Within DFT-r2SCAN, the LaSb5O12(01-12) surface (#166) (SbO3-terminated, with O beneath, from the bulk band edges) is found to have a VBM depth below vacuum of 7.1 eV.